Computed values

Q: What does vdW-DF-cx give for Ag₃W (No. 225) (remark: doubtful: the cell and its end members may not have kept one structure)?
A: The energy of mixing from W and Ag in the Im-3m structure is 820.3 meV/atom.